ScTiMo2C4 (P-3m1) | DFT-PBEsol | density: 6.68 g/cm³ | states at Fermi level: 0.57 per eV per atom
Ca4Cd3Bi (P4/mmm) | DFT-PBE | volume: 29 Å³/atom
MgPtSn (R-3m) | DFT-r2SCAN | formation energy: -0.7 eV/atom
ThNiSi (I41md) | r²SCAN+rVV10, for the best-conducting or the mean polarisation | energy of the lowest plasmon for the best-conducting or the mean polarisation: 15.18 eV
potassium tetraoxorhenate(VII) (I41/a) | DFT-r2SCAN | highest vibration at Γ, without the longitudinal shift: 998 cm⁻¹ | strongest Raman line between 700 and 1400 cm⁻¹: 996 cm⁻¹ | scattering efficiency of the strongest Raman line between 700 and 1400 cm⁻¹: 157.9 10⁻⁹ per cm and steradian | scattering efficiency of all the Raman lines between 700 and 1400 cm⁻¹, longitudinal ones aside: 213.2 10⁻⁹ per cm and steradian | share of the strongest Raman line between 700 and 1400 cm⁻¹ in the spectrum's area: 33 %
AlPS4 (I-4) | DFT-HSE06 | theoretical band gap: 3.2 eV
LiCo2Ge (Fm-3m) | DFT-r2SCAN | Fermi velocity: 5.61 10⁵ m/s
Li3MgPd2Ge2 (R-3m) | r²SCAN, from the optical spectrum | plasma energy of the free electrons: 5.76 eV
LiTl3Bi (I4mm) | r²SCAN+rVV10 | formation energy: -0.1 eV/atom
RaAu2 (P6/mmm) | linear response in r²SCAN | electron-phonon coupling λ in r2SCAN: 0.26
Li2CuSn2 (I41/amd) | DFT-PBEsol | phonon-limited resistivity at 300 K along the best direction: 10.75 μΩ cm | ratio of the highest to the lowest resistivity by direction: 1.18 | phonon-limited resistivity at 77 K by Ziman's formula: 1.77 μΩ cm | rise of the phonon-limited resistivity with temperature at 300 K: 0.369 % per K | Drude lifetime of the electrons at 300 K: 15.8 fs | plasma energy in PBEsol: 5.22 eV
KAuSe (Pmma) | r²SCAN+rVV10 | formation energy: -0.8 eV/atom
Rh4InAs3 (Imm2) | DFT-r2SCAN | volume: 16 Å³/atom
vacancy-ordered double perovskite cesium hexaiodotellurate | r²SCAN+rVV10 | static dielectric constant: 9
Cs2GeBrCl3 (Aem2) | DFT-r2SCAN | electronic permittivity: 3.72
Ni2CuAl (Fm-3m) | DFT-r2SCAN | largest atomic moment: 0.17 μB | magnetisation: 0.08 T | size of the spin polarisation at Fermi level: 12 % | lead of parallel spins over the best other order: 1 meV per magnetic atom